{"formula": "diamond (carbon)", "case": "germanium diffusing interstitially, path: the lowest for long-range travel, charge +2", "xc": "r2SCAN meta-GGA", "activation energy for migration [eV]": 5.21}
{"formula": "NiAl", "sg": "Pm-3m", "case": "Ti migration by the vacancy mechanism, on Al's site, paired with a vacancy of Al", "xc": "optB86b-vdW on r²SCAN geometries", "remark": "not checked against measurements; an upper bound; activation energies built on it missed their lab check", "activation energy for migration in three dimensions [eV]": 1.83, "peak energy of the highest impurity–vacancy exchange step, measured from the most strongly bound impurity–vacancy pair [eV]": 1.76}
{"formula": "silicon vacancy on the nickel/silicon-terminated (100) face of L1_2-ordered Ni3Si", "case": "surface reconstructed within the as-cleaved cell, lowest-energy structure found", "xc": "DFT (PBEsol)", "remark": "the same calculation in r2SCAN missed its lab check on pure metals' adatoms; uses lower magnetic states in which it wasn't relaxed", "hopping barrier [eV]": 1.27, "activation energy for diffusion (formation + migration), stoichiometric crystal at 300 °C [eV]": 2.13}
{"formula": "adatom of calcium on the Ca–Si-terminated (001) facet of CaSi in the CrB structure", "case": "bulk-terminated surface", "xc": "r2SCAN meta-GGA", "remark": "this method missed its lab check on pure metals' adatoms; uses lower magnetic states in which it wasn't relaxed; this ideal face wouldn't be stable in equilibrium", "activation energy for migration along [100] [eV]": 0.75, "Ea of diffusion ∥ [100], formation energy included, stoichiometric crystal at 300 °C [eV]": 1.22, "hopping barrier across [100] [eV]": 0.94, "sum of formation and migration energies for diffusion across [100], stoichiometric composition at 300 °C [eV]": 1.41}
{"formula": "o-hafnia", "sg": "Pca21", "case": "silicon diffusing interstitially, path: the lowest for long-range travel along one line, charge +4", "xc": "DFT (PBEsol)", "remark": "not checked against measurements", "activation energy for migration [eV]": 1.85}
{"formula": "diffusion of the Si self-interstitial along the (101) twin boundary in MnP-type NiSi", "xc": "r2SCAN meta-GGA", "remark": "not checked against measurements", "migration energy barrier in the [-101] direction [eV]": 0.23}
{"formula": "Al adatom on Al-terminated θ-CuAl2(211)", "case": "lowest-energy termination, no surface reconstruction", "xc": "RPBE", "remark": "the same calculation in r2SCAN missed its lab check on pure metals' adatoms; this ideal face wouldn't be stable in equilibrium", "activation energy for migration along [-111] [eV]": 0.68, "Ea of diffusion ∥ [-111], formation energy included, stoichiometric crystal at 300 °C [eV]": 0.86, "hopping barrier across [-111] [eV]": 0.78, "sum of formation and migration energies for diffusion across [-111], stoichiometric composition at 300 °C [eV]": 0.96}
{"formula": "diffusion of the Ni vacancy along the Σ3 (111)[1-10] symmetric tilt grain boundary in fluorite NiSi2", "xc": "DFT (PBEsol)", "remark": "not checked against measurements", "migration energy barrier in the [1-10] direction [eV]": 1.71, "migration energy barrier in the [11-2] direction [eV]": 1.71, "lowest-direction migration energy relative to bulk [eV]": -0.44, "migration barrier in the easiest direction minus the bulk's, plus the segregation energy [eV]": -0.53}
{"formula": "lithium aluminide (LiAl)", "sg": "Fd-3m", "case": "interstitial aluminum", "xc": "r2SCAN meta-GGA", "remark": "this method missed its lab check on diffusion in compounds; its lowest form is Al on Li's site plus Li interstitial", "activation energy for migration [eV]": 0.15, "ETS with the unreconstructed defect as the energy zero [eV]": 0.13}
{"formula": "titanium disilicide (TiSi2)", "sg": "Fddd", "case": "titanium vacancy diffusion, self-diffusion, lattice parameters ordered a < b < c", "xc": "optB86b-vdW on r²SCAN geometries", "remark": "not checked against measurements; an upper bound; activation energies built on it missed their lab check", "diffusion barrier along [011] [eV]": 3.69, "upper bound on the migration barrier for three-dimensional diffusion [eV]": 4.50}
{"formula": "cubic indium(III) oxide", "case": "platinum diffusing interstitially, path: the lowest for long-range travel, charge +2", "xc": "HSE06 hybrid DFT", "remark": "depends on the cell's size; not checked against measurements", "activation energy for migration [eV]": 1.26, "activation volume for migration (positive when the barrier increases with pressure) [Å3]": 8.5, "lowest slope of migration energy vs. tensile biaxial strain in the (001) plane among hop orientations [meV/%]": -142, "strain derivative of the migration barrier for biaxial strain in the (001) plane (tensile positive), maximum over orientations [meV/%]": -30, "lower limit over orientations of the slope of hopping barrier versus tensile strain, uniaxial loading along [110] [meV/%]": -115, "maximum strain derivative of the migration barrier over orientations, uniaxial stress along [110] (tensile strain positive) [meV/%]": 95}
{"formula": "adsorbed zirconium atom on the Al/Zr-terminated (111) facet of Al3Zr in the cubic L1_2 phase", "case": "bulk-terminated surface", "xc": "RPBE", "remark": "the same calculation in r2SCAN missed its lab check on pure metals' adatoms; its lowest form is Zr on Al's site plus Al adatom; uses lower magnetic states in which it wasn't relaxed", "hopping barrier [eV]": 0.74, "activation energy for diffusion (formation + migration), stoichiometric crystal at 300 °C [eV]": 3.06, "migration barrier counted from the lowest metastable state on its path [eV]": 0.20, "saddle-point energy relative to the unreconstructed defect [eV]": 0.41}
{"formula": "IGZO (InGaZnO4)", "sg": "P2/m", "case": "germanium diffusing interstitially, with its cations ordered, path: the lowest for long-range travel along one line, charge +2", "xc": "r2SCAN meta-GGA", "remark": "not checked against measurements", "activation energy for migration [eV]": 1.57}
{"formula": "θ-aluminum oxide", "sg": "C2/m", "case": "diffusion of the N_O-V_O complex, path: the lowest for long-range travel along one line, charge +1", "xc": "r2SCAN meta-GGA", "remark": "not checked against measurements", "activation energy for migration [eV]": 2.94}
{"formula": "Rh adatom on the (100) surface of fcc Rh", "case": "bulk-terminated surface", "xc": "DFT (PBEsol)", "remark": "the same calculation in r2SCAN missed its lab check", "hopping barrier [eV]": 1.01, "activation energy of diffusion, formation plus migration [eV]": 1.93}
{"formula": "diffusion of the Cu vacancy along the coincidence interface of Al-terminated θ-CuAl2(001) with O-terminated α-quartz SiO2(0001)", "case": "lattices matched 3:5 by surface cells, in-plane rotation 15°, SiO2 lattice strained to fit by 3.5% and -0.4%", "xc": "DFT (PBEsol)", "remark": "the same calculation in r2SCAN missed its lab check; an idealized interface", "migration energy barrier in the [010] direction [eV]": 1.73, "migration energy barrier in the [-100] direction [eV]": 1.73, "lowest-direction migration energy relative to bulk [eV]": 0.95, "migration barrier in the easiest direction minus the bulk's, plus the segregation energy [eV]": 0.27}
{"formula": "diffusion of the Cu vacancy along the metastable form of the coincidence interface of Al-terminated θ-CuAl2(001) with N-terminated WC-type TaN(0001)", "case": "matched at 3:15 surface cells, rotated by 15°, TaN strained by 0.1% and -3.7%", "xc": "r2SCAN meta-GGA", "remark": "this method missed its lab check; an idealized interface; the clean interface may be only metastable; a lower structure may exist", "migration energy barrier in the [010] direction [eV]": 1.16, "migration energy barrier in the [-100] direction [eV]": 1.16, "lowest-direction migration energy relative to bulk [eV]": 0.32, "migration barrier in the easiest direction minus the bulk's, plus the segregation energy [eV]": -0.67}
{"formula": "ruthenium metal (Ru)", "sg": "P63/mmc", "case": "sodium diffusion via vacancies, on the Ru sublattice, in a pair with one Ru vacancy", "xc": "PBEsol on r²SCAN geometries", "remark": "not checked against measurements", "activation energy for migration in three dimensions [eV]": 2.32, "peak energy of the highest impurity–vacancy exchange step, measured from the most strongly bound impurity–vacancy pair [eV]": 0.42, "impurity–vacancy binding energy (positive if attractive) [eV]": 0.52}
{"formula": "vacancy on the Al sublattice at the Al-terminated (101) facet of D0_22-ordered Al3Hf", "case": "lowest-energy termination, no surface reconstruction", "xc": "RPBE", "remark": "the same calculation in r2SCAN missed its lab check on pure metals' adatoms", "activation energy for migration along [010] [eV]": 0.47, "Ea of diffusion ∥ [010], formation energy included, stoichiometric crystal at 300 °C [eV]": 0.62, "hopping barrier across [010] [eV]": 0.69, "sum of formation and migration energies for diffusion across [010], stoichiometric composition at 300 °C [eV]": 0.84}
{"formula": "AlTi2N", "sg": "P63/mmc", "case": "tungsten diffusing interstitially", "xc": "r2SCAN meta-GGA", "remark": "not checked against measurements; a lower, disordered structure isn't counted", "Em in the (001) plane [eV]": 0.37, "upper bound on the migration barrier for three-dimensional diffusion [eV]": 8.73, "solution energy at the highest saddle point, relative to bulk W [eV]": 4.14}
{"formula": "TiN", "sg": "Fm-3m", "case": "Fe migration by the interstitial mechanism", "xc": "r2SCAN meta-GGA", "remark": "not checked against measurements", "activation energy for migration in three dimensions [eV]": 0.79, "solution energy at the highest saddle point, relative to bulk Fe [eV]": 7.77}
{"formula": "tungsten disilicide (WSi2)", "sg": "I4/mmm", "case": "gold diffusing interstitially", "xc": "optB86b-vdW on r²SCAN geometries", "remark": "not checked against measurements", "Em in the (001) plane [eV]": 1.51, "upper bound on the migration barrier for three-dimensional diffusion [eV]": 3.42}
{"formula": "the Cu adatom on fcc Cu(331)", "case": "ideal cut", "xc": "r2SCAN meta-GGA", "remark": "this method missed its lab check", "activation energy for migration along [-110] [eV]": 0.34, "diffusion activation energy (formation + migration) along [-110] [eV]": 0.69, "hopping barrier across [-110] [eV]": 0.82, "Q (E_form + E_mig, diffusion ⊥ [-110]) [eV]": 1.16}
{"formula": "diffusion of the Mo vacancy in bulk tetragonal MoSi2", "xc": "r2SCAN meta-GGA", "remark": "this method missed its lab check", "diffusion barrier [eV]": 5.90}
{"formula": "diamond cubic Si", "sg": "Fd-3m", "case": "Sn migration by the vacancy mechanism, path: the lowest for long-range travel, on Si's site, paired with a vacancy of Si, charge -1", "xc": "HSE06 hybrid DFT", "activation energy for migration [eV]": 1.45}
{"formula": "argutite (germania)", "case": "diffusion of the Ti_Ge-V_Ge complex, path: the lowest for long-range travel along one line, charge -4", "xc": "r2SCAN meta-GGA", "remark": "not checked against measurements", "activation energy for migration [eV]": 3.54}
{"formula": "HfZrO4", "sg": "Pc", "case": "Ga migration by the interstitial mechanism, an ordered alloy, path: the lowest for long-range travel along one line, charge +1", "xc": "DFT (PBEsol)", "remark": "not checked against measurements", "activation energy for migration [eV]": 1.67}
{"formula": "molybdenum mononitride (MoN)", "sg": "Pnma", "case": "silver diffusion via vacancies, Mo-site substitution plus Mo vacancy, b < c < a cell convention", "xc": "r2SCAN meta-GGA", "remark": "not checked against measurements; the perfect host can distort, which makes this less sure; a structure wasn't relaxed in its final electronic state; activation energies built on it missed their lab check", "diffusion barrier along [010] [eV]": 2.85, "upper bound on the migration barrier within the (100) plane [eV]": 3.12, "upper bound on the migration barrier for three-dimensional diffusion [eV]": 3.34, "peak energy of the highest impurity–vacancy exchange step, measured from the most strongly bound impurity–vacancy pair [eV]": 0.11}
{"formula": "fcc Ir", "sg": "Fm-3m", "case": "In migration by the vacancy mechanism, path: the lowest for long-range travel, on Ir's site, paired with a vacancy of Ir", "xc": "RPBE", "activation energy for migration [eV]": 2.66}
{"formula": "rock-salt tantalum monocarbide", "case": "oxygen diffusing interstitially, path: the lowest for long-range travel", "xc": "DFT (PBEsol)", "remark": "not checked against measurements", "activation energy for migration [eV]": 0.87, "activation volume for migration (positive when the barrier increases with pressure) [Å3]": -0.7, "slope of migration energy vs. tensile biaxial strain in the (001) plane [meV/%]": 25, "strain derivative of the migration barrier for uniaxial stress along [100] (tensile strain positive) [meV/%]": 11}
{"formula": "TiAlN2", "sg": "I41/amd", "case": "Si migration by the interstitial mechanism, an ordered alloy", "xc": "RPBE on r²SCAN geometries", "remark": "not checked against measurements; a lower, disordered structure isn't counted", "diffusion barrier along [100] [eV]": 1.20, "activation energy for migration in three dimensions [eV]": 1.25, "solution energy at the highest saddle point, relative to bulk Si [eV]": 9.79}
{"formula": "diffusion of the Al vacancy in bulk Al3Sc", "xc": "RPBE", "remark": "the same calculation in r2SCAN missed its lab check", "diffusion barrier [eV]": 0.91}